Calculated properties

B1 MgO, S dopant on an O site (S_O), charge +3, spin 1/2, about C1 symmetry, nucleus: S with 1 O at 1.69 Å and 6 Mg at 2.20 to 2.74 Å, part of the defect and with the most spin | PBEsol on HSE06 geometries (remark: this charge is never the stable one; the isotropic part lacks core polarization) | ³³S hfcc a_iso: 19.1 MHz | ³³S axial hyperfine coupling constant b (where A∥ = a + 2b): 39.2 MHz
the gas-phase dissociation Mg(NH2)(NEt2) → Mg(NEt2) + NH2 | CCSD(T)//ωB97X-D3(BJ) (remark: not checked against measurements) | BDE at 0 K: 3.67 eV
added Bi atom in a-La2O3, charge -1, Fermi level at mid-gap, mean over cells' lowest sites | DD-PBE0 on r2SCAN geometries (remark: not checked against measurements; a learned potential made the glass; the glass settled further in some cells; this method may prefer other sites) | solution energy (atomic Bi reference): -1.25 eV
InP (space group F-43m), periodically ordered alloy containing 1 B_In per 8 In lattice sites, neutral In7BP8 cell of symmetry F-43m, in tension along [111], other stresses relaxed | GGA-PBEsol (remark: the structure may change to another form before the highest stress) | true tensile stress σ at ε = 6.9%: 4.35 GPa | true tensile stress σ at ε = 9.4%: 5.64 GPa | true tensile stress σ at ε = 11.9%: 7.14 GPa | true tensile stress σ at ε = 14.4%: 8.46 GPa | true tensile stress σ at ε = 16.9%: 9.56 GPa | true tensile stress σ at ε = 19.4%: 10.4 GPa
β-Si3N4(0001) with a mixed termination of 6.0 OH nm⁻² and 6.0 NH nm⁻², etch step (*N)2(*NH)Si(OH) + HF(g) + NH3(g) → (*N)(*NH)SiF(OH) + *NH + NH3(g) (HF breaking the Si-N back bond (to *N), with NH3 as the proton's relay), 1.50 nm² cell | rev-vdW-DF2//r2SCAN+rVV10 (remark: not checked against measurements; a proton is already shared or passed in the adsorbed state; the surface is metastable, as it has a lower form) | co-adsorption energy of the two reactant molecules (negative if bound): -1.50 eV
wurtzite GaN (space group P6_3mc), complex formed by a B dopant on a Ga site and a F interstitial defect (B_Ga–F_i), charge 0, spin 1/2, about Cs symmetry, nucleus: Ga with 4 N at 1.94 to 1.96 Å, 2.97 Å from the atom with the most spin, mean of 2 alike | DD-PBE0 on HSE06 geometries | nuclear quadrupole coupling constant (NQCC) of gallium-69: 6.51 MHz | ∫(ρ↑ − ρ↓) dV over the atom's Voronoi cell: 0.001 electrons
hydroxylated monoclinic ZrO2(001) surface (7.5 bridging OH/nm²), N atom (in C6H18HfN3; bonded to 2 C and Hf, and to Zr of the surface) of the adsorbed product of the step O-H* + Hf(NMe2)4 → O-Hf(NMe2)3* + HNMe2, coverage 0.93 per nm² | r2SCAN ΔSCF on r2SCAN+rVV10 geometries (remark: not checked against measurements; the product may have lower forms) | N 1s core-level shift with respect to N bound to 2 C and Hf in gas-phase Hf(NMe2)4: -0.14 eV | N 1s BE shift due to initial-state effects, relative to N with bonds to 2 C and Hf in Hf(NMe2)4 vapor: 0.92 eV | final-state relaxation part of the N 1s chemical shift relative to N bonded to 2 C and one Hf in an isolated Hf(NMe2)4 molecule: -1.06 eV
a-GaZnO (Ga:Zn = 1:5), O atom (neighbours Ga at 1.83 Å (which has 4 O), Zn at 1.94 Å (4 O), Zn at 1.98 Å (5 O)), defect-free, quenched sample 5, 1 eV broadening, energy scale calibrated to ZnO's measured peak | LAK with a full core hole on r2SCAN geometries (remark: such values missed their lab check; a learned potential made the glass) | X-ray absorption onset E_onset at the O K edge (0.25 Mb criterion): 532.13 eV | E_centroid (O K-edge XAS, 528–548 eV): 538.52 eV | O K-edge XAS peak position (1st of 3 peaks): 535.7 eV | energy of the 2nd of 3 maxima in the oxygen K-edge X-ray absorption spectrum: 544.1 eV | oxygen K-edge NEXAFS peak position (3rd peak out of 3): 546.7 eV
CdTe (space group F-43m), Ag interstitial at the Cd-core 30° Shockley partial dislocation, Burgers vector 1/6⟨112⟩, line along ⟨110⟩, glide plane (111), core structure: glide set, unreconstructed, one defect per 18.5 Å of line | r²SCAN (remark: this method missed its lab check in Si; only the best place tried, as it's hardly bound or is repelled; includes the potential of a charged line, which depends on the cell) | dislocation binding energy of the defect with charge +1, positive if attractive: -0.17 eV
C–SiCl2 bond scission in cyclo[C(CH2CH3)(SiCl2)CHCHCHCH]* giving (EtCp)* + SiCl2* on Ni/Si-terminated NiSi(010) (lattice axes b < a < c) | rev-vdW-DF2 | dTS(C-Si), breaking bond: 2.56 Å | transition-state imaginary-mode wavenumber with immobile slab atoms, sign dropped: 218 1/cm | total net Bader charge of the adsorbed species in the TS geometry: -1.48 e | ΔE_ZPE‡ for the forward reaction: -0.06 eV
B migration along the Σ9 (221)[1-10] symmetric tilt GB of bcc Mo | r²SCAN (remark: this method missed its lab check) | energy difference between substitutional B and the most stable state of B there: 0.31 eV | relative stability of the B interstitial (energy above the lowest-energy B state there): 0.00 eV
silver at the coincidence-lattice interface between the (110) face of Mo and the (0001) face of Ti, one solute atom per 1.05 nm², matched at 15:14 surface cells, rotated by 0.4°, Ti strained by 1.4% and -0.6% | GGA-PBEsol (remark: the same calculation in r2SCAN missed its lab check; an idealized interface, with no sites tried inside the Ti; the partner has distorted; a lower, rearranged form isn't counted) | Rice-Wang strengthening energy per solute atom (positive = strengthening, negative = embrittling), solute remaining on the Ti surface: -1.36 eV
reactant complex of the gas-phase oxidative addition Ru(chd)(CO)2 + PH3 → RuH(PH2)(chd)(CO)2, singlet; chd: 1,3-cyclohexadiene | PW6B95-D3(BJ)//ωB97X-D3(BJ) (remark: not checked against measurements) | relative enthalpy ΔH at 298 K (isolated reactants taken as zero): -142.6 kJ mol⁻¹
amorphous InGaZnO4 with 6.9 OH/nm², band of the O-H stretch of OH bonded to Ga (the higher in wavenumber of 2 such; one mode per cell) at the reacting site after the step O-GaMe2* + H2O → O-GaMe(OH)* + CH4 (earlier: GaMe3 binds at O-H and loses Me as CH4), 1.2 nm² cell | rev-vdW-DF2 (remark: such values missed their lab check in r2SCAN+rVV10; one small patch, and a learned potential made the glass; the product may have lower forms) | harm. freq.: 3666 1/cm
N on O's site near the interface of amorphous Al2O3 on amorphous InGaZnO4, 2.5 Å into the amorphous InGaZnO4 from interface 1 | TASK (remark: one site in one model; shallow levels aren't counted; includes a wider rearrangement of the stack; a more oxidized form may be more stable) | stable charge state q at EF = EV (amorphous InGaZnO4): 5 e
amorphous In-Zn oxide (In:Zn = 2:1), O atom (bonded to 3 In and 1 Zn; 3.54 Å from the defect) at interstitial H (charge -1; as a hydroxyl; nearest metals Zn at 2.4 Å, Zn at 2.5 Å, In at 2.7 Å, In at 2.8 Å and In at 3.0 Å) | LAK on r2SCAN geometries (remark: such values missed their lab check; a learned potential made the glass; metals trap two of the electrons, and in HSE06 such forms are almost never as stable as charge +1; includes a lasting rearrangement of the glass) | ¹⁷O quadrupole coupling constant (C_Q): -2.31 MHz
HfZrO4 (space group Pc), La on Zr's site next to W on Hf's site, polar orthorhombic phase, Hf and Zr in alternate (001) planes, charge -3, spin 1, about C1 symmetry, nucleus: O with 1 Hf at 2.06 Å, 1 W at 2.11 Å, 1 Zr at 2.12 Å and 1 La at 2.65 Å, 2.11 Å from the atom with the most spin | HSE | principal component of A(¹⁷O) with the smallest absolute value: -0.94 MHz | oxygen-17 hyperfine interaction tensor eigenvalue with the middle absolute value: -1.24 MHz | ¹⁷O A-tensor eigenvalue of largest magnitude: 7.38 MHz | core correction A1c to the ¹⁷O Fermi-contact hyperfine coupling: 1.81 MHz
[Hf(C2H2O3)(H2O)6]²⁺ complex in water, dodecahedral, singlet, ligand bound by 1 alcohol O and 1 carboxyl O; ligand, in any protonation state: glycolate | ωB97M-V/SMD//B3LYP-D4 with no outer waters | HOMO energy: -10.073 eV | LUMO level (possibly a diffuse orbital): 0.356 eV | implicit solvation energy: -1056.2 kJ mol⁻¹ | dipole moment (origin at the center of mass): 23.70 D
excess chlorine atom in a-W64B20N16, in one cell, at the highest saddle of the easiest endless path, with nearby atoms W 2.22, W 2.27, W 2.31, W 2.44, N 2.53, N 2.55, W 2.57 Å away, without zero-point energy | r²SCAN (remark: not checked against measurements; an unconverged hop may be higher; for H in metallic glasses such barriers are mostly above the measured ones; a learned potential made the glass) | per-atom permeation barrier relative to gaseous Cl2: 5.74 eV
gaseous Al(NEtMe)2, name: bis(ethylmethylamido)aluminium | binary-encounter-Bethe (BEB) theory on Hartree-Fock orbitals with an ωB97M-V threshold (remark: this method missed its lab check) | peak total electron-impact ionisation cross-section: 23.7 Å²
W self-diffusion along the Σ5 (001) twist grain boundary in bcc W | GGA-PBEsol (remark: the same calculation in r2SCAN missed its lab check) | diffusion activation energy along [310], including any defect formation: 2.36 eV | diffusion activation energy along [-130], including any defect formation: 2.36 eV | activation energy in the easiest direction minus the bulk value: -2.79 eV
AlAs (space group F-43m) doped with Ge to 1.4×10²¹ cm⁻³ (6.25% substitution of Al), periodic array of neutral dopants, at the undoped r2SCAN lattice, no spin-orbit coupling | LAK on r2SCAN geometries (remark: not checked against measurements; one dopant per cell can't show mixed charge states) | host-band free-carrier density normalised to the dopant density: 0.00
MoP (space group P-6m2), Rh diffusion via vacancies, on Mo's site, paired with a vacancy of Mo | r²SCAN (remark: not checked against measurements; activation energies built on it missed their lab check) | migration barrier within the (001) plane: 3.83 eV | upper bound on the 3D migration barrier: 5.30 eV | highest saddle-point energy for solute jumps, relative to the most stable solute–vacancy pair: 1.52 eV
NbBr5 adsorbed on the Si-terminated NbSi2(10-12) surface pre-covered by 7.8 Cl nm⁻², 1.53 nm² cell | rev-vdW-DF2 (remark: the surface itself rearranges; an adsorbed state may be short-lived; the layer has a lower arrangement that the search missed) | maximum Nb-Br bond length within the adsorbate: 2.49 Å
O vacancy near the SiO2 interface on the polar faces of 4H-SiC (model 3), 5.3 Å into the amorphous SiO2 from interface 1, the Si face, (0001), of 4H-SiC against SiO2, at a site bonded to 2 Si | HSE (remark: one site in one model; this method missed its lab check) | isotropic Si-29 hyperfine coupling constant of the atom with the largest spin density, charge state +1: -1089.2 MHz
amorphous-phase Al3O3N, reaction Al-N + HCl → Al-Cl + H-N of one molecule with one Al-N bond, at one 1.97 Å bond picked as typical, with the attacked Al bonded to 3 O and 2 N, and the leaving N to 4 Al at angles of 88°, 98° and 124° to the bond, in the product | r2SCAN+rVV10 (remark: a learned potential made the glass; other bonds change too; the molecule falls apart with no barrier) | net atomic charge on the attacked Al (Bader): 2.44 e | leaving N Bader charge: -1.99 e | net atomic charge of the molecule's Cl from Bader analysis: -0.89 e | partial charge (Bader) on the transferred H: 0.37 e
rutile SnO2, complex formed by an In dopant on a Sn site and a N dopant on an O site (In_Sn–N_O), charge +3, spin 1/2, about C1 symmetry, nucleus: Sn with 6 O at 2.02 to 2.35 Å, 3.38 Å from the atom with the most spin | DD-PBE0 on HSE06 geometries | ∫(ρ↑ − ρ↓) dV over the atom's Voronoi cell: 0.002 electrons
Ru2Al3 (space group I4/mmm), dissolved Sn, rich limits set by the pure elements or spontaneous vacancies, ignoring other compounds | r²SCAN (remark: this method missed its lab check; this route is in doubt) | equilibrium activation energy for diffusion by the Ru vacancy mechanism, relative to its most stable site (Ru-rich limit): 8.58 eV | activation energy for Al-vacancy-mediated diffusion at equilibrium under Ru-rich conditions, referenced to the most stable site: 3.22 eV | activation energy for Ru-vacancy-mediated diffusion at equilibrium under Al-rich conditions, referenced to the most stable site: 3.78 eV | equilibrium activation energy for diffusion by the Al vacancy mechanism, relative to its most stable site (Al-rich limit): 4.80 eV
3C-GaP, Ga monovacancy (V_Ga), net spin 3 μB at charge 0 and 2 μB at charge -1 | HSE (remark: the spin is unsure; such values missed their lab check) | energy released on relaxing charge state 0 from the equilibrium geometry of charge state -1 to its own: 0.23 eV | SHR in charge state 0, from the geometry of charge state -1: 15 | effective phonon energy ħΩ in charge state 0, along the 0/-1 configuration coordinate: 14 meV | energy released on relaxing charge state -1 from the equilibrium geometry of charge state 0 to its own: 0.29 eV | SHR in charge state -1, from the geometry of charge state 0: 17 | effective phonon energy ħΩ in charge state -1, along the 0/-1 configuration coordinate: 16 meV
diamond-cubic Ge (space group Fd-3m), complex formed by a substitutional B atom and a F interstitial defect (B_Ge–F_i), at the measured lattice, charge 0, Cs symmetry, local vibrational mode: the 3rd highest of 4 | RPBE | harmonic frequency calculated in the 64-atom host supercell with one k-point: 559 1/cm
elementary step cyclo[CCH2CHCHCCHCHCH]* + O* -> cyclo[CCHCHCHCCHCHCH]* + OH* on the Rh(100) surface | optB88-vdW//rev-vdW-DF2 (remark: the same calculation in rev-vdW-DF2 missed its lab check) | ΔE‡ from the separately adsorbed reactants: 0.94 eV
gaseous SiH3(OEt), name: ethoxysilane | G0W0@ωB97X-D3(BJ)//ωB97X-D3(BJ) | BE of occupied level 7 (levels counted from the highest, degeneracies grouped): 16.0 eV | BE of occupied level 8 (levels counted from the highest, degeneracies grouped): 16.6 eV | BE of occupied level 9 (levels counted from the highest, degeneracies grouped): 18.5 eV